[r2SCAN+rVV10] wurtzite GaN co-doped with Zn (25% of cation sites) and Ge (25% of cation sites), relaxed lattice parameters and positions (zero stress), one Ga24Zn12Ge12N48 SQS, no configurational averaging (remark: this method missed its lab check): high-frequency dielectric constant perpendicular to the c axis = 5.77, ε∞,∥ = 5.97